With GGA-PBEsol, we obtain for H substituting for N in HfNbCN (space group P3m1) (1 in 9) a ΔE_sub of 2.4 eV.

Calculations on rock-salt yttrium monoantimonide with LAK yield a density of states N(E) averaged over approximately EF ± 0.4 eV of 0.119 states/eV per atom.

Calculations on a neutral In vacancy in Nb2InC MAX phase (space group P63/mmc) (32-atom cell, from the pure elements) with MACE-MPA-0 (machine-learned potential) yield a formation energy of 1.8 eV.

With GGA-PBE, we obtain for LiBiO3 (space group R-3c) a lattice parameter a of 5.457 Å, a unit-cell parameter c of 14.46 Å, a volumetric mass density of 7.051 g cm⁻³, a mean distance to the closest neighbouring atom of 1.969 Å and a shortest interatomic distance d_min of 1.926 Å.

With HSE03, we obtain for a Cd2PCl(11-20) slab (space group P3m1, No. 156) (t_film = 8.6 Å) a calculated VBM–CBM gap of 1.5 eV.

Calculations on a Ti_{Hf} center in Hf2CN (space group R-3m, No. 166) (7.14% Ti doping) with LDA yield a density of states N(E) averaged over approximately EF ± 0.4 eV of 0.237 states/eV per atom.

Calculations on VCoPd3Ni3 (space group P-4m2, No. 115) with vdW-DF-cx (remark: doubtful) yield a calculated VBM–CBM gap of 0.0 eV.

With RPBE, we obtain for a zinc-blende ZnS(110) slab (t_film = 3.8 Å) (remark: doubtful: it includes the strain energy of another functional's geometry) an E_surf of 0.3 J/m^2.